According to r2SCAN+rVV10, HfO2 in the monoclinic P21/c phase, V substituting on 12.5% of cation sites and N on 6.25% of anion sites (fully relaxed Hf28V4O60N4 supercell, one special quasi-random structure) (remark: not checked against measurements) has an energy referenced to the polar Pca21 structure of -28.3 meV per formula unit. At the r2SCAN+rVV10//rev-vdW-DF2 level, the reaction Ru(EtCp)(dmpd)(g) → Ru(s) + 9 C(s) + 5 CH4(g) (dmpd: 2,4-dimethylpentadienyl) (remark: this method missed its lab check, putting depositions too far uphill) shows an electronic reaction energy ΔEr of -5.35 eV, a ΔrG at 200 °C, pi = 1 bar for every gas of -8.01 eV, a ΔrG at 300 °C, pi = 1 bar for every gas of -8.50 eV and a ΔrG at 400 °C, pi = 1 bar for every gas of -8.97 eV. At the r2SCAN on r2SCAN+rVV10 geometries level, an F atom (in F5W; bonded to W, and to Ru of the surface; F-W 2.04 Å, F-surface Ru 2.27 Å; one of 2 alike) of the adsorbed product of the step WF6 → WF5* + F* on pristine Ru(0001) (coverage 0.99 × 10¹⁴ cm⁻²) (remark: the product may have lower forms) shows an initial-state Bader charge of F (no core hole) of -0.68 e, an atoms-in-molecules (AIM) charge on F with the core vacancy present and its charge counted of -0.03 e and a change in adsorbate Bader electron population from the ground state to the core-hole state (overestimates electron transfer) of 0.60. According to r2SCAN+rVV10, a shorted capacitor of tetragonal (P4mm) BaTiO3 (001) between TiC(001) electrodes (16 cation planes thick, ending in TiO2 below and BaO above, rock-salt TiC strained to fit the film, abrupt single-domain model, polarized away from the top interface, at the interface that the polarization points toward) (remark: not checked against measurements; the electrode is strained by up to 8.2%) has an interlayer spacing between the last cation layer of the film and the first electrode layer of 2.14 angstrom, a buckling of the first electrode layer of 0.23 angstrom, a σ_Bader (electrode half next to the interface) of 0.38 e/nm², a mean Bader charge on the outermost oxygen atoms of the film of -1.28 e and a maximum O–cation rumpling at the film's termination (positive for O outward) of -0.01 angstrom. According to r2SCAN+rVV10, polar orthorhombic HfO2 (space group Pca2_1) with 6.25% of the cations replaced by Ba and 6.25% by Mo (zero stress, single Hf28Ba2Mo2O64 SQS, single domain, axis 1 ∥ long axis, axis 3 ∥ P (fluorite reference)) (remark: not checked against measurements) has a stiffness coefficient C44 of 81 GPa, a stiffness coefficient C55 of 69 GPa and a stiffness coefficient C66 of 104 GPa. At the r2SCAN+rVV10 level, monoclinic (P21/c) ZrO2 with Ti on 18.8% of the cation sites (stress-free, one quasi-random Zr26Ti6O64 cell) shows a density (ρ) of 5.602 g/cm³ and an effective infrared-active mode frequency of 335 cm⁻¹. According to r²SCAN, InAs (F-43m) with Bi on 1.56% of the As sites (2.8×10²⁰ cm⁻³) (periodic array of neutral dopants, at the undoped r2SCAN+rVV10 lattice) (remark: not checked against measurements) has an average linear lattice strain if the cell were allowed to relax of 0.159 %, a doping-induced linear strain coefficient β (ε = βN) of 5.71 Å³ and a computed band gap change due to dopant-induced lattice strain alone of -0.026 eV. At the ωB97M-V/SMD//B3LYP-D4 level, Si–N bond cleavage in Si(NH2)3-NHSi(NH2)3 (silicon nitride cluster model) via acid hydrolysis with aqueous H3O⁺ (plus 3 explicit H2O, etchant conc. 1 M, proceeding associatively) (remark: this method missed its lab check; the change with temperature is unreliable; probably overstates the barrier, as another protonated group would leave first; another path, with a much lower barrier, may be taken instead; ωB97M-V's Si-N barriers are far below those from measured etch rates) shows a free energy of activation ΔG_act (80 °C, max. rise from reactants or any prior minimum) of 59.5 kJ/mol, a per-bond log10 TST rate (rate in s⁻¹) for 1 M etchant at T = 80 °C of 4.1, a free energy of activation ΔG_act (160 °C, max. rise from reactants or any prior minimum) of 59.0 kJ/mol and a per-bond log10 TST rate (rate in s⁻¹) for 1 M etchant at T = 160 °C of 5.8. According to scalar-relativistic r2SCAN, an isolated pair of neutral S and Cd atoms (lowest electronic state found, spin-unrestricted) has a difference between the numbers of majority- and minority-spin electrons at 0.25 Å of 0.00, a difference between the numbers of majority- and minority-spin electrons at 0.3 Å of 2, a difference between the numbers of majority- and minority-spin electrons at 0.35 Å of 2, a difference between the numbers of majority- and minority-spin electrons at 0.4 Å of 2, a difference between the numbers of majority- and minority-spin electrons at 0.45 Å of 0.00 and a difference between the numbers of majority- and minority-spin electrons at 0.5 Å of 0.00. At the r²SCAN level, C on O's site next to interstitial H in monoclinic ZrO2 (P21/c) (charge -1, at a 4-fold site of O, C1 symmetry, local vibrational mode: the highest of 2, mainly a stretch of C-H) (remark: the structure may be metastable in r2SCAN) shows a harmonic frequency shift on replacing the defect's hydrogen with deuterium of -791.3 cm⁻¹, a H/D wavenumber ratio in the harmonic approximation on deuteration of the defect of 1.362 and a Δω_harm (¹²C→¹³C at defect C) of -8.6 cm⁻¹. At the HSE06//r2SCAN+rVV10 level, the reaction 1/2 H2(g) → H(surface) on originally adsorbate-free Si(111) in the (2×2) adatom/rest-atom reconstruction, with 11.7 H nm⁻² added by adsorption (1.53 nm² supercell) (remark: r2SCAN+rVV10 missed its lab check on metals; a rebuilt layer, which a real surface needn't reach) shows a mean reaction energy between zero coverage and this coverage of -0.74 eV and a mean differential reaction energy over the coverage step from 10.4 per nm² to this coverage of -0.14 eV. According to ωB97M-V//ωB97X-D3(BJ), the reaction RuOCl4(g) → RuCl4(g) + O(g) (remark: not checked against measurements; unsure, as CCSD(T) disagrees; a ground state's spin is unsure) has a BDE at 0 K of 2.89 eV. According to DD-RSH-CAM, Sr on the Si site in 4H-silicon carbide (Wyckoff 2a site, 4-fold coordinated by C, mean neighbour distance 1.88 Å) has a most positive thermodynamically stable charge state of 2 e and a lowest stable defect charge state of -2 e. According to r2SCAN-D4//ωB97X-D3(BJ), the gas-phase dissociative ionization e⁻ + IrCp(thf) → IrCp + THF⁺ + 2 e⁻ (thf: tetrahydrofuran) (remark: not checked against measurements; a ground state's spin is unsure) has a thermodynamic threshold (T = 0 K) of 10.15 eV. According to ωB97M-V/SMD//B3LYP-D4 with no outer waters, the aqueous conversion of [Co(C3H4N2)(H2O)5]²⁺ (octahedral, quartet, ligand bound by 1 ring N, protonated at ring N) to [Co(C3H4N2)(H2O)4]²⁺ (trigonal bipyramidal, quartet, ligand bound by 1 ring N, protonated at ring N) (balanced by liquid water; ligand, in any protonation state: pyrazole) (remark: not checked against measurements) has a ΔG⦵ at 25 °C of 26.8 kJ/mol. According to r²SCAN, an interstitial O2 in amorphous InGaZnO_x (In:Ga:Zn = 10:1:1) (charge -2, as a peroxide ion, with O bonded to In at 2.22 Å, In at 2.35 Å, and O bonded to Zn at 1.99 Å, In at 2.31 Å) (remark: a learned potential made the glass; in a larger cell the conduction band may take its electrons) has an O–O bond distance of 1.481 angstrom, a highest local vibrational mode frequency of the defect (harmonic, frozen host) of 858 cm⁻¹ and a mean Bader charge on those oxygen atoms of -0.70 e. At the B2GP-PLYP-D3(BJ)//ωB97X-D3(BJ) level, the reaction Co(CO)2(NO)(N2)(g) + e⁻ → Co(CO)2(N2)⁺(g) + NO(g) + 2e⁻ (remark: not checked against measurements) shows a thermodynamic threshold (T = 0 K) of 8.40 eV. At the HSE06 on r2SCAN+rVV10 geometries level, Sc-doped antipolar orthorhombic Pbca Hf0.5Zr0.5O2 with 18.8% Sc on the cation sites and 4.69% charge-compensating O vacancies on the O sites (fully relaxed Hf13Zr13Sc6O61 supercell, one special quasi-random structure) (remark: not checked against measurements) shows a computed band gap Eg (counting any defect levels) of 5.46 eV. According to r2SCAN+rVV10//rev-vdW-DF2, SiH3I adsorbed on Si-terminated MnP-type RhSi(011) (axes b < a < c) (remark: the same calculation in rev-vdW-DF2 missed its lab check; a pose with a barely broken bond is lower; some starts fell apart, so it may be short-lived) has an E_ads (negative if bound) of -0.96 eV and a formation energy taking SiH4(g), HI(g) and H2(g) as reference states of -1.66 eV. According to RPBE ΔSCF on r2SCAN+rVV10 geometries, a C atom (in C4H12NSi; bonded to 3 H and N; one of 2 alike) of the adsorbed product of the step SiMe2(NMe2)2 → SiMe2(NMe2)* + NMe2* on clean TiN(100) surface (coverage 0.86 × 10¹⁴ cm⁻²) (remark: not checked against measurements; the product may have lower forms; the hole is probably overscreened in this small cell) has a work-function-corrected C 1s BE shift (adsorbate-free surface Φ added) relative to C bonded to 3 H and N in gas-phase Me2Si(NMe2)2 of -1.92 eV. According to HISS, V_O defect in the interface region of a-Al2O3 on a-In3GaZn2O8 (0.4 angstroms inside the Al2O3 (amorphous) from interface 2) (remark: one site in one model; a metastable level in HSE06; includes a wider rearrangement of the stack; the same calculation in HSE06 missed its lab check) has a +1/0 trap level above the valence band edge of amorphous In3GaZn2O8 of 2.57 eV. At the GGA-PBEsol level, a H interstitial in beta-gallium(III) oxide (in the q = +1 charge state) (remark: rough, as an atom is too loosely held to be harmonic) shows a H–O bond-stretching stiffness for each of the 2 O atoms closest to H of 1.0 eV/Å² and a H–Ga bond-stretching stiffness for each of the 4 Ga atoms closest to H of 2.6 eV/Å². According to r²SCAN, a lattice vacancy in gold (Au) (in the lowest-energy configuration along its migration path) (remark: the same calculation in PBEsol missed its lab check) has a triply degenerate eigenvalue of the elastic dipole tensor (> 0 for dilatation of the crystal) of -7.4 eV. At the transition-state theory on rev-vdW-DF2//r2SCAN+rVV10 level, the reaction O-H* + Hf(NMe2)4 → O-Hf(NMe2)3* + HNMe2 (Hf(NMe2)4 = tetrakis(dimethylamido)hafnium) at a full inhibitor layer of bis(dimethylamino)dimethylsilane (bound by SiMe2(NMe2)2 + H* → SiC4H12N* + C2H7N; 2.0 per nm²) on β-Si3N4(0001) with mixed OH/NH termination (6.0 and 6.0 groups per nm², respectively) (A = 1.50 nm², P = 10 Pa) (remark: not checked against measurements; a higher saddle may lie on the way; from a constrained structure, not a true saddle; the separated products may be too high; the slab has a lower form; with estimated vibrations) shows a log10 of the net turnover frequency in s⁻¹ at 150 °C, neglecting competing reactions of -26.7, a log10 of the net turnover frequency in s⁻¹ at 250 °C, neglecting competing reactions of -22.1 and a log10 of the net turnover frequency in s⁻¹ at 350 °C, neglecting competing reactions of -19.0. At the B3LYP-D4/C-PCM level, Int2 (Si(NH2)3-NHCH3 + H3PO4, Si–N cleavage, SiCN cluster model, aq.) (3 further explicit waters, etchant at 1 mol/L, associative path; at this point: adduct) shows a Si–N(leaving group) distance of 1.866 angstrom, a new-bond length d(Si–O) of 1.638 angstrom and an angle θ between the newly formed bond and the bond to the leaving group (LG) of 110 deg. At the r2SCAN-D4//ωB97X-D3(BJ) level, the gas-phase ion-pair formation e⁻ + ZrCp(OH)3 → ZrCp(OH)2⁺ + OH⁻ + e⁻ (remark: not checked against measurements) shows a thermodynamic threshold (T = 0 K) of 9.32 eV. According to r2SCAN+rVV10 on r2SCAN geometries, cleavage on the (100) plane of BaTiO3 (P4mm) (tetragonal perovskite structure, cut between atomic planes 1.99 Å apart, with Ti and O outermost on one side and Ba and O on the other) (remark: not checked against measurements; in r2SCAN the structure is unstable, or nearly so, even before it's strained) has a maximum traction under rigid separation (estimated at the r2SCAN peak-traction opening) of 19.7 GPa. At the HSE06 ΔSCF on r2SCAN geometries level, an O atom (neighbours Ga at 1.82 Å (which has 4 O), Zn at 1.91 Å (4 O), In at 2.27 Å (6 O); 1.47 Å from the defect) at an O vacancy (charge +2; the missing O was bonded to 1 In and 2 Ga; nearest metals Ga at 1.9 Å, Ga at 2.2 Å, In at 2.3 Å, Zn at 2.8 Å and Zn at 2.9 Å) in amorphous InGaZnO4 (remark: not checked against measurements; a learned potential made the glass; without the cell's charged background, about 0.2 eV higher per unit of positive charge) shows an O 1s BE shift vs. mean O BE of the defect-free film of 0.40 eV. According to r2SCAN+rVV10, an m-HfO2 (-101) slab in vacuum (P21/c, 12 cation layers) (clean surface) (remark: the same calculation in HSE06 missed its lab check; the k-mesh can miss a band edge) has an IE from the bulk valence band edge (two-face mean) of 6.99 eV. At the PBE0-D3(BJ) level, gaseous [Sc(SH)3]2 shows a closest Sc-S separation between the central atom and its ligands of 2.385 angstrom, a longest Sc-S bond length, centre to ligand of 2.630 angstrom, a q_IAO of the central Sc of 1.11 e, a QTAIM atomic charge q(Sc) at the central atom of 1.88 e and a distance between the two central atoms of 2.874 angstrom. At the rev-vdW-DF2 level, cyclo-CH(Si)CHCHCHCH adsorbed on the Ni/Si-terminated NiSi(111) surface shows a shortest bond between an Si atom of the adsorbate and an Si atom of the surface of 2.39 angstrom, a shortest Si–Ni bond length between adsorbate and surface of 2.48 angstrom, a shortest C–Si bond length between adsorbate and surface of 1.94 angstrom, a d_Si–C of the adsorbed species of 2.01 angstrom and a largest C-C bond length inside the adsorbate of 1.56 angstrom. According to r2SCAN+rVV10, Si-substituted Pca2₁ ZrO2, 6.25% of cation sites (epitaxially strained to the (111) plane of the polar phase at 0% biaxial strain, in its own lowest-energy orientation, single Zr30Si2O64 SQS) has a V per cation of 33.78 Å³ and an average in-plane stress (positive = tensile, negative = compressive) of -0.9 GPa.